Simulation summary

monoclinic Pt1 Ru1 Te4 (P2/m, monoclinic) by r2SCAN -> net spin moment 0.00 Bohr magnetons per atom
monoclinic Ni1 Sb4 Ti4 (C2/m, monoclinic) by r2SCAN -> net spin moment 0.00 Bohr magnetons per atom
trigonal Al2 C1 N2 Si1 (P3m1, trigonal) by r2SCAN -> net spin moment 0.00 Bohr magnetons per atom
CaCdO2 (I41/amd) by HSE06 -> net spin moment 0.00 Bohr magnetons per atom
cubic silver monoxide (Pm3̄m, cubic) by PBE -> net spin moment 0.00 Bohr magnetons per atom
CsCu3Se3 (Pm-3n) by r2SCAN+rVV10 -> net spin moment 0.00 Bohr magnetons per atom
tetragonal F8 Lu1 U1 (P4̄, tetragonal) by r2SCAN+U (remark: the magnetic order is undecided) -> net spin moment 0.10 Bohr magnetons per atom
MgNiRe2O6 (R3) by r2SCAN+U -> net spin moment 0.20 Bohr magnetons per atom
monoclinic Cs1 F7 La2 (C2/c, monoclinic) by PBE -> net spin moment 0.00 Bohr magnetons per atom
tetragonal F13 K2 V4 (I4/mmm, tetragonal) by r2SCAN -> net spin moment 0.00 Bohr magnetons per atom
tetragonal Ag1 Ga1 Ge1 Se4 (I4̄, tetragonal) by r2SCAN+rVV10 -> net spin moment 0.00 Bohr magnetons per atom
monoclinic Mo2 O11 P2 (C2/m, monoclinic) by r2SCAN+U -> net spin moment 0.00 Bohr magnetons per atom
tetragonal Nd1 Sb2 Sn2 (P4/nmm, tetragonal) by r2SCAN+rVV10 (remark: 4f moments left out) -> net spin moment 0.00 Bohr magnetons per atom
rhombohedral Be4 C3 Ta1 (R3̄m, rhombohedral) by r2SCAN+rVV10 -> net spin moment 0.00 Bohr magnetons per atom
orthorhombic Ce1 Gd1 Ni2 (Amm2, orthorhombic) by r2SCAN -> net spin moment 1.99 Bohr magnetons per atom
rock-salt YAs (Fm-3m) by r2SCAN -> net spin moment 0.00 Bohr magnetons per atom
LuAuTe2 (P3m1) by r2SCAN -> net spin moment 0.00 Bohr magnetons per atom
SrLaTiO4 (C2/m) by r2SCAN -> net spin moment 0.00 Bohr magnetons per atom
rhombohedral Ca3 Fe1 Ir1 O6 (R3̄c, rhombohedral) by r2SCAN -> net spin moment 0.00 Bohr magnetons per atom
trigonal Au3 C6 Cd1 K1 N6 (P312, trigonal) by r2SCAN -> net spin moment 0.00 Bohr magnetons per atom
monoclinic Mo2 Ni3 O11 Te1 (C2/m, monoclinic) by r2SCAN+U -> net spin moment 0.00 Bohr magnetons per atom
tetragonal H4 Mg1 P2 (P4̄m2, tetragonal) by r2SCAN -> net spin moment 0.00 Bohr magnetons per atom
triclinic Be2 H9 Nb1 (P1, triclinic) by r2SCAN -> net spin moment 0.00 Bohr magnetons per atom
rhombohedral Cd2 Cs1 Na1 S3 (R3m, rhombohedral) by HSE06 -> net spin moment 0.00 Bohr magnetons per atom